cobalt gallium sulfide (Co4GaS8) (#216) by r2SCAN (remark: the magnetic order is undecided) -> largest site-resolved magnetic moment 0.12 Bohr magnetons, saturation magnetization 0.05 T, spin polarization ratio at the Fermi energy (absolute value) 56 %, energy change from FM to the most stable non-FM ordering 4 meV per magnetic atom
Eu2CdZn (Fm-3m) by r2SCAN -> largest site-resolved magnetic moment 6.93 Bohr magnetons, saturation magnetization 0.00 T, spin polarization ratio at the Fermi energy (absolute value) 0.0 %, energy change from FM to the most stable non-FM ordering -60.6 meV per magnetic atom